DFT results

At the r2SCAN meta-GGA level, the Sc-Rh-Ga compound ScRh2Ga (#63) (remark: doubtful: it includes the strain energy of another functional's geometry) shows a formation enthalpy of -0.84 eV per atom.